Compound, Case, Theory, Remark, "Infrared intensity I_⊥ (per cell, field perpendicular to the surface plane) [km/mol]"
Q³ α-cristobalite SiO2(101) surface (4.9 SiOH nm⁻²), "band of the Hf-Cl stretch of Cl bonded to Hf (one mode per cell) at the reacting site before the step O-HfCl2(OH)* + H2O → O-HfCl(OH)2* + HCl (earlier: HfCl4 binds at O-H and loses Cl as HCl, then H2O replaces the grafted group's Cl with OH, releasing HCl), lateral cell size 1.6 nm²", PBEsol, "not checked against measurements; less sure, as it couples to atoms that were held", 43